DFT results

Crystal & Symmetry & System & Functional & Remark & Result \\
\hline
clean Ru(0001) surface & - & O atom (in C3NiO3; bonded to C; O-C 1.14 Å) of the adsorbed product of the step Ni(CO)4 → Ni(CO)3* + CO*, surface concentration Γ = 0.99 nm⁻² & r²SCAN on r²SCAN+rVV10 geometries & the product may have lower forms & Q$_{Bader}$ of O (ground state) -1.12 e; QTAIM charge of O in the presence of the core hole, including the hole's charge -0.72 e; adsorbate Bader electron gain in the core-hole state (overstates charge transfer) 0.90 \\
hydroxylated α-cristobalite SiO$_2$(101) (single silanols, 4.9 OH/nm²) & - & surface O atom (bonded to H and Si, and to Al of the adsorbate; 0.1 Å below the adsorbate-free surface's top heavy atom) beside the adsorbed product of the step O-AlMe2* + H2O → O-AlMe(OH)* + CH4 (earlier: AlMe3 monomer binds at O-H and loses Me as CH4), surface concentration Γ = 0.61 nm⁻² & r²SCAN on r²SCAN+rVV10 geometries & the product may have lower forms & Q$_{Bader}$ of O (ground state) -1.52 e; QTAIM charge of O in the presence of the core hole, including the hole's charge -1.06 e \\
clean NiSi(010) slab (Miller indices referred to the Pnma cell with b shortest) & - & O atom (bonded to O, and to Si of the surface; one of 2 alike) of intact adsorbed O2, surface concentration Γ = 0.89 nm⁻² & r²SCAN on r²SCAN+rVV10 geometries & the thin slab distorts; the surface is metastable, as it has a lower form; at best metastable, as a reacted form is lower & Q$_{Bader}$ of O (ground state) -0.83 e; QTAIM charge of O in the presence of the core hole, including the hole's charge -0.60 e; adsorbate Bader electron gain in the core-hole state (overstates charge transfer) 0.81; spread of initial-state O 1s binding-energy shifts over like sites (maximum minus minimum) 0.15 eV \\
clean Ir(111) surface & - & O atom (in ClMoO2; bonded to Mo, and to Ir of the surface; one of 2 alike) of the adsorbed product of the step MoO2Cl2 → MoO2Cl* + Cl*, surface concentration Γ = 0.98 nm⁻² & r²SCAN on r²SCAN+rVV10 geometries & the product may have lower forms & Q$_{Bader}$ of O (ground state) -0.85 e; QTAIM charge of O in the presence of the core hole, including the hole's charge -0.62 e; adsorbate Bader electron gain in the core-hole state (overstates charge transfer) 0.85 \\
HfZrO$_4$ & Pc, no. 7 & Si on the Hf site adjacent to the H interstitial, polar orthorhombic phase, alternating Hf/Zr (001) layers, charge state +1 & r2SCAN & - & q$_{Bader}$(O) for one atom 3.0 Å from the defect center -1.30 e; q$_{Bader}$(O) for one atom 3.1 Å from the defect center -1.34 e; q$_{Bader}$(Hf) for one atom 3.3 Å from the defect center 2.64 e; Zr Bader charge averaged over 2 atoms located 3.4 Å from the center of the defect 2.66 e; q$_{Bader}$(O) for one atom 3.7 Å from the defect center -1.32 e; q$_{Bader}$(O) for one atom 3.8 Å from the defect center -1.35 e \\
TiN(100) (clean surface) & - & O atom (bonded to C; O-C 1.14 Å) of intact adsorbed W(CO)6, surface concentration Γ = 0.86 nm⁻² & r²SCAN on r²SCAN+rVV10 geometries & - & Q$_{Bader}$ of O (ground state) -1.13 e \\
W(110)/amorphous Al$_2$O$_3$/W(110) stack & - & O atom (bonded to 3 Al at 1.79 to 1.82 Å; 3.5 Å into the amorphous Al2O3 from the electrode's outer plane) in a stack & r2SCAN & one small model of the interface; the stack has a lower, rebuilt form & topological (Bader) charge of O in the ground state -1.73 e; screening charge (electrons gained) on the core-hole atom in bands within roughly 1 eV of E$_F$ 0.00 \\
0.5 ML O(3-fold hollow)/Mo(110)-(2×1) & - & O atom (bonded to C) of intact adsorbed tricarbonyl(1,3-cyclohexadiene)ruthenium, surface concentration Γ = 0.89 nm⁻² & r²SCAN on r²SCAN+rVV10 geometries & at best metastable, as a reacted form is lower & Q$_{Bader}$ of O (ground state) -1.14 e; QTAIM charge of O in the presence of the core hole, including the hole's charge -0.72 e; adsorbate Bader electron gain in the core-hole state (overstates charge transfer) 0.85 \\
hydroxylated α-Al$_2$O$_3$(0001) slab carrying 15.3 bridging OH groups per square nanometer of surface & - & surface O atom (bonded to H and 2 Al, and to Hf of the adsorbate; donating 2 H bonds to O; level with the adsorbate-free surface's top heavy atom; one of 3 alike) beside intact adsorbed HfCl4, surface concentration Γ = 0.73 nm⁻² & r²SCAN on r²SCAN+rVV10 geometries & - & Q$_{Bader}$ of O (ground state) -1.48 e; QTAIM charge of O in the presence of the core hole, including the hole's charge -0.94 e; spread of initial-state O 1s binding-energy shifts over like sites (maximum minus minimum) 0.30 eV \\
monoclinic HfO2 & P21/c & S on O's site, charge +2, on the O site with 3 Hf at 2.04 to 2.14 Å, atom: O with 1 S at 1.72 Å and 3 Hf at 2.15 to 2.27 Å, 1.7 Å from the defect & r2SCAN & - & QTAIM atomic charge of O in the ground state -1.18 e; change in O Bader charge relative to the perfect crystal 0.11 e \\
bare Cu(111) & - & O atom (bonded to H and C, and to Cu of the surface) of intact adsorbed ethylene glycol, coverage 1.14 per nm² & r²SCAN on r²SCAN+rVV10 geometries & - & Q$_{Bader}$ of O (ground state) -1.20 e; QTAIM charge of O in the presence of the core hole, including the hole's charge -0.85 e; adsorbate Bader electron gain in the core-hole state (overstates charge transfer) 0.36 \\
Si(100)-(2×1), with one OH and one H on each dimer, and every OH on the same side of the row & - & surface O atom (bonded to 2 H; donating an H bond to F, donating an H bond to O; 1.0 Å above the adsorbate-free surface's top heavy atom) beside reacted XeF2 (split into Xe (with no bond to the surface) and 2 × F (on Si)), coverage 0.85 per nm² & r²SCAN on r²SCAN+rVV10 geometries & other products may be lower & Q$_{Bader}$ of O (ground state) -1.30 e; QTAIM charge of O in the presence of the core hole, including the hole's charge -0.99 e \\
pristine (001) facet of m-ZrO$_2$ & - & surface O atom (bonded to 4 Zr; 2.0 Å below the surface's top heavy atom; one of 4 alike) & r²SCAN on r²SCAN+rVV10 geometries & the surface is metastable, as it has a lower form & Q$_{Bader}$ of O (ground state) -1.36 e; QTAIM charge of O in the presence of the core hole, including the hole's charge -0.84 e \\
4H-SiC & P63mc & O on C's site next to interstitial O, 4H polytype, charge 0, on the C site with 4 Si at 1.89 Å, atom: O with 2 Si at 1.62 Å, part of the defect, the higher in binding energy of 2 such & r2SCAN & - & QTAIM atomic charge of O in the ground state -1.65 e \\
wurtzite ZnO & P6$_3$mc, no. 186 & N on the O site adjacent to the Li interstitial, charge state 0 & r2SCAN & - & q$_{Bader}$(O) for one atom 3.5 Å from the defect center -1.28 e; q$_{Bader}$(Zn) for one atom 3.7 Å from the defect center 1.28 e; q$_{Bader}$(O) for one atom 4.1 Å from the defect center -1.27 e; O Bader charge averaged over 2 atoms located 4.9 Å from the center of the defect -1.27 e \\
O-enriched TiN(001)/monoclinic HfO$_2$(010)/TiN(001) heterostructure (O excess of 7.5 nm⁻²) & - & O atom (bonded to 4 Hf at 2.06 to 2.81 Å; 4.6 Å into the monoclinic HfO2(010) from the electrode's outer plane) in a stack & r2SCAN & one small model of the interface & topological (Bader) charge of O in the ground state -1.35 e; screening charge (electrons gained) on the core-hole atom in bands within roughly 1 eV of E$_F$ 0.00 \\
a-Si$_3$N$_4$ with 4.3 NH$_2$ sites and 4.3 NH sites per nm² of surface & - & O atom (bonded to Ru, and to N of the surface) of intact adsorbed RuO4, surface concentration Γ = 0.86 nm⁻² & r²SCAN on r²SCAN+rVV10 geometries & one small patch, and a learned potential made the glass; the surface is metastable, as it has a lower form; a bond of the surface opens; less sure, as electrons probably drifted into a level that the hole pulls down & QTAIM charge of O in the presence of the core hole, including the hole's charge -0.41 e; adsorbate Bader electron gain in the core-hole state (overstates charge transfer) 0.54 \\
rutile SnO2 & P42/mnm & Ta on Sn's site next to Zn on Sn's site, charge -1, atom: O with 1 Ta at 1.88 Å, 1 Sn at 2.04 Å and 1 Zn at 2.30 Å, 1.9 Å from the defect & r2SCAN & - & QTAIM atomic charge of O in the ground state -1.21 e; change in O Bader charge relative to the perfect crystal 0.08 e \\
pristine CoSi$_2$(111) terminated by a complete Si–Co–Si triple layer & - & O atom (bonded to C, and to Si of the surface; O-C 1.39 Å, O-surface Si 1.75 Å) of intact adsorbed W(CO)6, surface concentration Γ = 0.91 nm⁻² & r²SCAN on r²SCAN+rVV10 geometries & partly dissociated, with a bond stretched by over 18%; at best metastable, as a reacted form is lower & Q$_{Bader}$ of O (ground state) -1.32 e; QTAIM charge of O in the presence of the core hole, including the hole's charge -0.83 e; adsorbate Bader electron gain in the core-hole state (overstates charge transfer) 0.73 \\
clean Co(0001) surface & - & O atom (in C5O5W; bonded to C, and to Co of the surface; O-C 1.22 Å, O-surface Co 2.09 Å) of reacted W(CO)6 (split into C5O5W (on Co) and CO (on Co)), surface concentration Γ = 1.19 nm⁻² & r²SCAN on r²SCAN+rVV10 geometries & other products may be lower & Q$_{Bader}$ of O (ground state) -1.14 e; QTAIM charge of O in the presence of the core hole, including the hole's charge -0.77 e; adsorbate Bader electron gain in the core-hole state (overstates charge transfer) 0.90 \\
β-Ga$_2$O$_3$ & - & Sb on the Ga site, charge +2, on the Ga site with 6 O at 1.94 to 2.07 Å, atom: O with 2 Ga at 1.89 to 2.03 Å and 1 Sb at 1.97 Å, 2.0 Å from the defect & r2SCAN & - & QTAIM atomic charge of O in the ground state -1.28 e; change in O Bader charge relative to the perfect crystal 0.02 e \\
anatase TiO2 & I41/amd & F on O's site, charge +1, atom: O with 3 Ti at 1.82 to 2.03 Å, 3.8 Å from the defect & r2SCAN & - & QTAIM atomic charge of O in the ground state -1.14 e; change in O Bader charge relative to the perfect crystal 0.02 e \\
hydroxylated (0001) surface of hexagonal La$_2$O$_3$ with 10.0 OH groups per nm² & - & surface O atom (bonded to H and 2 La, and to Hf of the adsorbate; level with the adsorbate-free surface's top heavy atom) beside the adsorbed product of the step O-H* + O-Hf(NEtMe)3* → (O)2Hf(NEtMe)2* + HNEtMe (earlier: Hf(NEtMe)4 binds at O-H and loses NEtMe as HNEtMe), surface concentration Γ = 0.83 nm⁻² & r²SCAN on r²SCAN+rVV10 geometries & one of several forms of this termination; the surface is metastable, as it has a lower form; the product may have lower forms; a little less sure, as it converged slowly & QTAIM charge of O in the presence of the core hole, including the hole's charge -0.83 e \\
InGaZnO4 & P2/m & Hf on In's site next to Hf on In's site, Ga and Zn ordered in rows, charge +2, on the In site with 6 O at 2.17 to 2.23 Å & r2SCAN & - & O Bader charge averaged over 2 atoms located 1.3 Å from the center of the defect -1.32 e; O Bader charge averaged over 2 atoms located 2.6 Å from the center of the defect -1.33 e; O Bader charge averaged over 2 atoms located 2.8 Å from the center of the defect -1.31 e; Zn Bader charge averaged over 2 atoms located 3.1 Å from the center of the defect 1.34 e; O Bader charge averaged over 2 atoms located 3.1 Å from the center of the defect -1.31 e; O Bader charge averaged over 2 atoms located 3.4 Å from the center of the defect -1.31 e \\
cubic In$_2$O$_3$ & - & Ge on the In site adjacent to Si on the In site, net charge +2, at the In lattice position having 6 O atoms 2.13 to 2.23 Å away & r2SCAN & - & q$_{Bader}$(O) for one atom 1.3 Å from the defect center -1.49 e; q$_{Bader}$(O) for one atom 1.5 Å from the defect center -1.28 e; q$_{Bader}$(O) for one atom 2.3 Å from the defect center -1.50 e; q$_{Bader}$(O) for one atom 2.5 Å from the defect center -1.50 e; q$_{Bader}$(O) for one atom 2.6 Å from the defect center -1.29 e; q$_{Bader}$(O) for one atom 2.7 Å from the defect center -1.28 e \\
hydroxylated bixbyite Y2O3(111), with 3.1 bridging OH per nm² & - & surface O atom (bonded to Y, and to Mo of the adsorbate; 1.0 Å above the adsorbate-free surface's top heavy atom) beside the adsorbed product of the step O-H* + MoO2Cl2 → O-MoO2Cl* + HCl, coverage 0.52 per nm² & r²SCAN on r²SCAN+rVV10 geometries & the product may have lower forms; less sure, as electrons probably drifted into a level that the hole pulls down & QTAIM charge of O in the presence of the core hole, including the hole's charge -0.65 e \\
gaseous tetraisopropoxozirconium (Zr(OiPr)4) & - & O atom (bonded to C and Zr; one of 4 alike), free molecule & r²SCAN on r²SCAN+rVV10 geometries & - & Q$_{Bader}$ of O (ground state) -1.26 e; QTAIM charge of O in the presence of the core hole, including the hole's charge -0.72 e; spread of initial-state O 1s binding-energy shifts over like sites (maximum minus minimum) 0.15 eV \\
monoclinic HfO$_2$(010) film with Mo(110) top and bottom electrodes and 5.6 × 10¹⁴ cm⁻² of extra oxygen & - & O atom (bonded to 4 Hf at 2.12 to 2.31 Å; 4.3 Å into the monoclinic HfO2(010) from the electrode's outer plane) in a stack & r2SCAN & one small model of the interface & topological (Bader) charge of O in the ground state -1.38 e; screening charge (electrons gained) on the core-hole atom in bands within roughly 1 eV of E$_F$ 0.00 \\
amorphous Al2O3 between Ru(0001) electrodes & - & O atom (bonded to 3 Al at 1.78 to 1.91 Å; 5.0 Å into the amorphous Al2O3 from the electrode's outer plane) in a stack & r2SCAN & one small model of the interface; the stack has a lower, rebuilt form & topological (Bader) charge of O in the ground state -1.72 e; screening charge (electrons gained) on the core-hole atom in bands within roughly 1 eV of E$_F$ 0.00 \\
molybdenite (MoS$_2$) & P6$_3$/mmc, no. 194 & O on the S site adjacent to P on the S site, 2H polytype, at the measured lattice, charge -1, atom: O with 3 Mo at 2.06 Å, part of the defect & r2SCAN & - & QTAIM atomic charge of O in the ground state -1.04 e \\
clean Rh(111) surface & - & O atom (in C2CoNO3; bonded to N) of reacted Co(CO)3(NO) (split into C2CoNO3 (on Rh) and CO (on Rh)), surface concentration Γ = 1.01 nm⁻² & r²SCAN on r²SCAN+rVV10 geometries & other products may be lower & Q$_{Bader}$ of O (ground state) -0.46 e \\